{"formula": "Si-terminated La2SiO5(010)/Pt(001) interface", "xc": "r2SCAN+rVV10", "remark": "this method failed a lab check: a work of adhesion's change between two substrates", "work of separation [J/m²]": 1.07, "W_adh (upper limit 2 × metal surface energy) [J/m²]": 1.07, "Young's contact angle [°]": 125}
{"formula": "W2C(101) (Pbcn)/GaGeTe(0001) (R-3m) interface", "xc": "r2SCAN+rVV10", "remark": "this method failed a lab check: work of separation", "work of separation [J/m²]": 1.59}